Calculated properties

We ran RPBE on Ti-for-Ni substitution at the NiAl(110)‖bcc-Ta(110) coincidence interface (areal solute density 1/0.70 nm⁻², commensurate 2:3 surface cells, θ = 0°, ε(Ta) = 0.1%, 0.1%) (remark: not checked against measurements; an idealized interface, with no sites tried inside the Ta) and found that its impurity segregation energy at the most favourable site with respect to a substitutional lattice site in bulk NiAl (negative = exothermic) is -0.82 eV.
When Cu incorporated on an interfacial Ni lattice site in a commensurate NiAl(110)/Ru(0001) heterostructure (substitutional solute on the most compressed Ni site, one solute atom per 0.93 nm² of interface, 8:15 surface-cell coincidence, in-plane rotation of 30°, in-plane strains of -0.2% and -2.2% in Ru) is calculated with DFT-r2SCAN (remark: not checked against measurements; an idealized interface, with no sites tried inside the Ru), the bulk-to-segregation-site energy difference for the solute, substitutional in bulk NiAl as reference (negative = exothermic segregation) is 0.01 eV.
When Mg substituting for Al at the Σ3 (111)[1-10] symmetric tilt grain boundary in CsCl-type NiAl (substituting for Al 1.8 Å from the boundary plane, one solute atom per 0.57 nm²) is calculated with DFT-r2SCAN (remark: not checked against measurements), the bulk-to-segregation-site energy difference for the solute, substitutional in bulk NiAl as reference (negative = exothermic segregation) is -0.15 eV.
When substitutional Mo on Al sites at the NiAl(110)/O-terminated α-quartz SiO2(0001) coincidence interface (Al replaced by a solute atom 1.1 Å from the interface, coverage one solute per 1.74 nm², 15 and 8 surface cells matched, relative rotation 30°, SiO2 strained 2.9% and 0.8%) is calculated with DFT-r2SCAN (remark: not checked against measurements; an idealized interface, with no sites tried inside the SiO2; the partner has distorted), the bulk-to-segregation-site energy difference for the solute, substitutional in bulk NiAl as reference (negative = exothermic segregation) is -0.42 eV.
When Ti-for-Al substitution at the CSL interface of NiAl(110) and WC-type TaN(0001) (Ta-terminated) (areal solute density 1/1.51 nm⁻², commensurate 13:20 surface cells, θ = 16.1°, ε(TaN) = 1.5%, -0.6%) is calculated with RPBE (remark: not checked against measurements; an idealized interface, with no sites tried inside the TaN), the impurity segregation energy at the most favourable site with respect to a substitutional lattice site in bulk NiAl (negative = exothermic) is -0.15 eV.
We ran DFT-r2SCAN on substitutional Ru on the Al sublattice at the NiAl(110)/N-terminated wurtzite AlN(000-1) coincidence interface (areal solute density 1/0.93 nm⁻², commensurate 8:11 surface cells, θ = 12.4°, ε(AlN) = 3.7%, -2.7%) (remark: not checked against measurements; an idealized interface, with no sites tried inside the AlN) and found that its impurity segregation energy at the most favourable site with respect to a substitutional lattice site in bulk NiAl (negative = exothermic) is -0.75 eV.
When Cu substituting for Ni at the coincidence interface of NiAl(110) with Si-terminated 3C-SiC(111) (Ni replaced by a solute atom 0.9 Å from the interface, coverage one solute per 1.16 nm², 10 and 14 surface cells matched, relative rotation 10.9°, SiC strained 1.4% and -0.6%) is calculated with DFT-r2SCAN (remark: not checked against measurements; an idealized interface, with no sites tried inside the SiC), the bulk-to-segregation-site energy difference for the solute, substitutional in bulk NiAl as reference (negative = exothermic segregation) is -0.23 eV.